Simulation summary

4H-SiC, Si–Si complex (SiC–SiC), 4H polytype, charge +2, Cs symmetry, local vibrational mode: the 3rd highest of 3, in a phonon gap; PBEsol at r2SCAN's lattice (remark: its lab check passed, but had no case like this); harmonic wavenumber 632 cm⁻¹
amorphous InGaO_x (In/Ga = 1/1), In atom (with a share of the trapped electrons; neighbours O at 2.17, 2.18, 2.19 and 2.30 Å; nearest metal In at 2.87 Å; 2.07 Å from the defect) at an O vacancy holding one H (charge -1; as H on metal; the missing O was bonded to 4 In; nearest metals In at 2.0 Å, In at 2.1 Å, In at 2.3 Å, In at 2.4 Å and In at 3.8 Å); HSE06 ΔSCF on r2SCAN geometries (remark: not checked against measurements; a learned potential made the glass; it may ionize in a larger cell; metals trap two of the electrons, and in HSE06 such forms are almost never as stable as charge +1; without the cell's charged background, about 0.2 eV higher per unit of positive charge); In 3d core-level binding energy shift relative to the In average in the defect-free film -0.57 eV
α-AlF₃(01-12), six-coordinated site, ligand transfer F* + BBr3 → Br* + BFBr2, which hands Br to a top Al atom (originally bonded to 6 F), surface unit cell of 1.92 nm²; r2SCAN+rVV10 (remark: not checked against measurements); adsorption energy of the reactant in the initial state, negative when bound -1.14 eV; reaction energy ΔE = E(separated products) − E(separated reactants) -0.31 eV; energy of reaction from the isolated reactants to the adsorbed products, without desorption -1.38 eV; energy change on desorption of the gaseous product 1.07 eV
W on Ga's site with added H near the interface of amorphous SiO2 on β-Ga2O3(-201), β-Ga₂O₃, d = 2.6 Å from interface 1; HISS (remark: one site in one model; not checked against measurements); ε(+4/+3) above the β-Ga₂O₃ valence band maximum 1.71 eV; ε(+3/+2) above the β-Ga₂O₃ valence band maximum 3.03 eV
2H-WSe2 (P63/mmc), vacancy of Se, net spin 0 μB at charge 0 and 1 μB at charge -1; HSE06 (remark: such energies were too low in their lab check); E_em for electron capture at q = 0 (vertical, if radiative) 0.19 eV; vertical electron photoionization energy of the defect in charge state -1 0.42 eV; classical (Franck-Condon) emission energy for radiative hole capture at charge -1 1.02 eV; vertical absorption energy for exciting a valence band electron to the defect at charge 0 1.25 eV
a bilayer of GaSe-type GaInS2 (S-In-Ga-S from the bottom) on SnSe2 in AbC AccA stacking, sites lettered from the bottom, anions in capitals, strained to a common lattice; HSE06-D3(BJ) on r2SCAN+rVV10 geometries (remark: not checked against measurements); ΔV (top vacuum − bottom vacuum) 351.1 mV
polar o-HfO₂ co-doped on the cation sublattice with Sc (6.25%) and Mo (3.12%), 0 GPa, Hf₂₉Sc₂MoO₆₄ quasirandom supercell, single configuration, single domain, 1-axis on the long axis, 3-axis on the polarization vector as defined from cubic fluorite; PBEsol (remark: not checked against measurements); piezoelectric strain constant d33 -2.0 pm/V; piezoelectric strain constant d31 -4.1 pm/V; piezoelectric strain constant d32 -2.0 pm/V; piezoelectric strain constant d15 -3.4 pm/V; piezoelectric strain constant d24 8.0 pm/V; d33,f of a substrate-clamped film along the c axis -3.82 pm/V
complexation reaction [Ti(H₂O)₆]³⁺ + C₄H₄O₆²⁻ = [Ti(C₄H₄O₆)(H₂O)₄]⁺ + 2 H₂O in water, ligand, in any protonation state: L-tartrate; LC-ωPBE-D3(BJ)/SMD//B3LYP-D4 with no outer waters (remark: the same calculation in ωB97M-V/SMD missed its lab check; the method's mean absolute error on like measurements is 10.4 log units); log10 K_assoc at T = 25 °C 20.7
Ga on As's site near the interface of Al2O3 on As-terminated GaAs(001), 9.4 Å into the GaAs from interface 2, the lower As-terminated (001) face of GaAs against Al2O3, at a site bonded to 4 Ga; HSE06 (remark: one site in one model; one charge is only metastable; not converged with the cell's size; this method missed its lab check); vertical charge transition level above the GaAs VBM (charge +1 → 0) 0.20 eV; reorganisation energy released in charge state 0 after vertical charge transition from +1 0.22 eV; offset ΔQ of the potential energy minima in the configuration coordinate diagram, +1/0 2.9 amu^½ Å
Br-covered (7.7 per nm²) rearranged C54-TiSi₂(001), starting from the bare surface, reaction 1/2 Br2(g) → Br(surface), surface unit cell of 1.57 nm²; rev-vdW-DF2//r2SCAN+rVV10 (remark: not checked against measurements; a rebuilt layer, which a real surface needn't reach); cumulative average reaction energy up to this coverage, starting from zero -2.00 eV; mean reaction energy between 5.1 nm⁻² and this coverage -1.22 eV
Co_i in amorphous Y₂Si₂O₇, q = 0, cell-to-cell mean; DD-PBE0 on r2SCAN geometries (remark: not checked against measurements; a learned potential made the glass); effective migration barrier over 10 Å, measured from the lowest site 1.53 eV
hydroxylated (001) surface of monoclinic HfO₂ with 7.6 bridging OH groups per nm², Mo atom (bonded to 6 F, and to O of the surface) of intact adsorbed MoF6, adsorbate coverage of 0.95 per nm²; PBEsol ΔSCF on r2SCAN+rVV10 geometries (remark: not checked against measurements; at best metastable, as a reacted form is lower; less sure, as electrons probably drifted into a level that the hole pulls down; less sure for a transition metal in a compound); ΔE_B(Mo 3d5/2) relative to Mo bound to 6 F in MoF₆(g) -3.76 eV
ZrO₂ in the tetragonal P42/nmc structure with Al replacing 12.5% of the cations, charge-balanced by vacancies on 3.12% of the O sites, epitaxially strained to the (111) plane of the polar phase at -2% biaxial strain, in its own lowest-energy orientation, single Zr₂₈Al₄O₆₂ SQS; r²SCAN (remark: the same calculation in r2SCAN+rVV10 missed its lab check; the tetragonal cell is distorted, and is tetragonal only on average); energy relative to the antipolar Pbca film -89.0 meV per formula unit
corundum (Al₂O₃), Ru interstitial (Ruᵢ), spin-1/2 center with charge +1 and approximate inversion symmetry (C_i); r2SCAN on HSE06 geometries; total aluminum spin population 0.00 electrons; total oxygen spin population 0.24 electrons; total ruthenium spin population 0.76 electrons
gaseous MoBr(CO)2, name: bromodicarbonylmolybdenum; binary-encounter-Bethe (BEB) theory on G0W0 levels//ωB97X-D3(BJ) (remark: not checked against measurements; a ground state's spin is unsure); peak electron-impact TICS 15.9 Å²; electron impact energy at maximum σ_ion 74 eV
polar o-ZrO₂ co-doped on the cation sublattice with Zn (6.25%) and Mo (6.25%), cell relaxed to zero stress, single Zr₂₈Zn₂Mo₂O₆₄ SQS, all units switched together via the tetragonal structure; r²SCAN (remark: the same calculation in r2SCAN+rVV10 missed its lab check; probably an upper bound; the tetragonal structure is distorted; real films switch at far lower fields); E_c (intrinsic, max. path slope, forward) 6.1 MV/cm; intrinsic coercive field from the maximum slope of the switching path, backward 5.5 MV/cm
oxidative addition reaction RhCl(PF₃) + PH₃ → RhH(PH₂)Cl(PF₃) in the gas phase; collision theory for hard spheres 5 Å across (remark: not checked against measurements; no saddle was found, and the real rate may be far lower; needs a change of spin, so may be far slower; another path, which needs no crossing of spins, may set the rate; may be far slower at low pressure); base-10 logarithm of an upper bound to the singlet-path bimolecular rate constant in cm³ molecule⁻¹ s⁻¹ at 100 °C in the high-pressure limit -9.4; base-10 logarithm of an upper bound to the singlet-path bimolecular rate constant in cm³ molecule⁻¹ s⁻¹ at 200 °C in the high-pressure limit -9.3; base-10 logarithm of an upper bound to the singlet-path bimolecular rate constant in cm³ molecule⁻¹ s⁻¹ at 300 °C in the high-pressure limit -9.3; base-10 logarithm of an upper bound to the singlet-path bimolecular rate constant in cm³ molecule⁻¹ s⁻¹ at 400 °C in the high-pressure limit -9.3
aqueous cleavage of the Si-N bond of Si(SiH3)3-NHSiH3 (a cluster model of silicon-rich nitride) by HF with H3O⁺, 3 extra explicit H2O, [preassociated etchant] = 1 M, associative mechanism; ωB97M-V/C-PCM//B3LYP-D4 (remark: this method missed its lab check; no saddle was found, so a constrained structure stands in for it); G(TS2) − G(separated reactants) for the Si–N bond-breaking step at 25 °C 6.3 kJ mol⁻¹
amorphous In-Ga-Zn oxide (In:Ga:Zn = 10:1:1), H atom (neighbours In at 1.83 Å (which has 5 O), In at 2.08 Å (5 O); nearest O at 2.53 and 2.79 Å) at an O vacancy holding two H (charge 0; as two H on metals; the missing O was bonded to 2 Ga and 1 Zn; nearest metals Ga at 1.6 Å, Ga at 2.1 Å, Zn at 2.1 Å, Ga at 3.2 Å and In at 3.5 Å); HSE06 on r2SCAN geometries (remark: such values missed their lab check, which had only other elements; a learned potential made the glass; includes a lasting rearrangement of the glass); ²H QCC (C_Q) 0.064 MHz; electric-field-gradient (EFG) asymmetry η 0.10
ZrSiO4 (I41/amd), P on Si's site, charge -2, spin 1/2, about C1 symmetry, nucleus: P with 3 O at 1.65 to 1.83 Å and 1 Si at 2.45 Å, part of the defect and with the most spin; r2SCAN on HSE06 geometries (remark: this charge is never the stable one); net spin within the atom's Voronoi cell 0.476 electrons
monoclinic ZrO₂, Ba-on-Zr substitution (BaZr), net magnetization 0 μB (q = 0), 1 μB (q = -1); DD-r2SCAN (remark: one charge is never the lowest (negative U); the carrier changes its orbital on the way; the host also self-traps holes; from an extrapolated curve; such barriers missed their lab check, and real ones can be far lower); E_b,p (classical, CC diagram, q = -1 before capture) 0.07 eV; Marcus barrier height for hole trapping at the defect with charge -1 0.13 eV
Ni(CO)* → Ni* + CO* on the Si-terminated NiSi₂(111) surface with 10.4 Si nm⁻² preadsorbed, 1.15 nm² surface supercell; harmonic transition-state theory on rev-vdW-DF2 (remark: this method missed its lab check on clean surfaces' barriers; the surface itself rearranges); decadic logarithm of the forward rate coefficient in s⁻¹ at 200 °C -2.0; decadic logarithm of the forward rate coefficient in s⁻¹ at 300 °C 0.5; decadic logarithm of the forward rate coefficient in s⁻¹ at 400 °C 2.3; lg(k_rev/s⁻¹) at 300 °C, site-normalised, unit coverages 9.9
wurtzite AlN (P63mc), Y on Al's site next to Zr on Al's site, charge 0, spin 1/2, about Cs symmetry, nucleus: Al with 4 N at 1.86 to 1.90 Å, 3.21 Å from the atom with the most spin, mean of 2 alike; DD-PBE0 on HSE06 geometries; net spin within the atom's Voronoi cell 0.007 electrons
alpha-quartz SiO₂, S–vacancy complex (SO–VO), charge +1, spin 1/2, about C1 symmetry, nucleus: O with 2 Si at 1.61 to 1.63 Å, 1.63 Å from the atom with the most spin; HSE06 (remark: this charge is never the stable one); net p-electron spin within the atom's projector augmented-wave sphere 0.052 electrons
Al vacancy near the interface of pseudomorphic Al₀.₂₅Ga₀.₇₅N on GaN(0001), 6.1-Å depth in Al₀.₂₅Ga₀.₇₅N relative to interface 2, where Al₀.₂₅Ga₀.₇₅N meets the (000-1) N-face of GaN, 4 bonds to N; HSE06 (remark: one site in one model; not converged with the cell's size; this method missed its lab check); effective correlation energy U_eff at charge state -2 0.31 eV
In-Ga-Zn oxide (amorphous, 3:1:2 metal atomic ratio), In atom (with a share of the trapped electrons; neighbours O at 2.12, 2.13, 2.14 and 2.29 Å; nearest metal Ga at 2.64 Å; 1.69 Å from the defect) at an O vacancy (charge 0; the missing O was bonded to 2 In, 1 Ga and 1 Zn; nearest metals In at 1.7 Å, Ga at 1.8 Å, In at 2.7 Å, Zn at 2.7 Å and Ga at 3.6 Å); HSE06 ΔSCF on r2SCAN geometries (remark: not checked against measurements; a learned potential made the glass); In 3d core-level binding energy shift relative to the In average in the defect-free film -0.67 eV
ordered Ga₀.₈₇₅Al₀.₁₂₅As (F-43m), Ti-on-Al substitution (TiAl), alloy with ordered site occupancies; DD-RSH-CAM; r_min(Ti–As), charge state q = +1 2.46 Å; Ti dopant offset from the lattice site at q = +1 0.06 Å; r_min(Ti–As), charge state q = 0 2.52 Å; Ti dopant offset from the lattice site at q = 0 0.06 Å; r_min(Ti–As), charge state q = -1 2.54 Å; Ti dopant offset from the lattice site at q = -1 0.01 Å
free pair of neutral osmium and thallium atoms, different orbitals for different spins, lowest state found; scalar-relativistic r2SCAN; number of unpaired electrons (n_α − n_β) at r = 1.1 Å 1; number of unpaired electrons (n_α − n_β) at r = 1.2 Å 1; number of unpaired electrons (n_α − n_β) at r = 1.3 Å 1; number of unpaired electrons (n_α − n_β) at r = 1.4 Å 1; number of unpaired electrons (n_α − n_β) at r = 1.5 Å 1; number of unpaired electrons (n_α − n_β) at r = 1.6 Å 1
In-Ga-Zn oxide (amorphous, 1:4:1 metal atomic ratio), Ga atom (bonded to 5 O at 1.87 to 2.01 Å), pristine, quenched model 7; HSE06 on r2SCAN geometries (remark: such values missed their lab check; a learned potential made the glass); C_Q (e²qQ/h) of ⁷¹Ga 15.5 MHz
borosilicate glass with four B to 15 Si (modelled as Si30B8O72), reaction Si-O + NH3 → Si-NH2 + H-O of one molecule with one Si-O bond, at one 1.61 Å bond picked as typical, with the attacked Si bonded to 4 O, and the leaving O to 2 Si at an angle of 153° to the bond; rev-vdW-DF2 on r2SCAN+rVV10 geometries (remark: barely checked against measurements; the glass is a bond-switching model; probably about 0.2 eV too low, to judge by coupled cluster on molecules); saddle-point energy (isolated molecule + pristine glass taken as zero) 1.54 eV
bare (110)-oriented molybdenum surface, Zn atom (bonded to 2 C, and to 4 Mo of the surface) of intact adsorbed ZnMe2, adsorbate coverage of 0.89 per nm²; RPBE ΔSCF on r2SCAN+rVV10 geometries (remark: not checked against measurements; at best metastable, as a reacted form is lower); core-level Zn 2p3/2 binding-energy shift (relative to Zn bonded to 2 C in gaseous ZnMe2, after adding the adsorbate-free surface's work function) -2.87 eV
the reaction Rh(Me-amd)(CO)2* → Rh(CO)2* + Me-amd* on Rh(111) precovered with 10.2 O per nm², 1.57 nm² cell, Me-amd: N,N'-dimethylacetamidinate; rev-vdW-DF2 (remark: this method missed its lab check on clean surfaces' barriers; DFT didn't follow the whole path); E_a from the adsorbed reactant 1.02 eV; transition-state energy relative to the gas-phase reactant -0.77 eV